crystal & case & functional & remark & a_iso(⁸⁷Sr) [MHz] & axial part (A∥ − A_iso)/2 of the ⁸⁷Sr hyperfine interaction [MHz] \\
\hline
baddeleyite-type HfO₂ & Sr replacing Hf complexed with Ti replacing Hf, charge -1, spin 1/2, about C1 symmetry, nucleus: Sr with 7 O at 2.27 to 2.55 Å, part of the defect, 4.45 Å from the atom with the most spin & HSE06 & this charge is never the stable one; the isotropic part lacks core polarization & -7.85 & -2.12 \\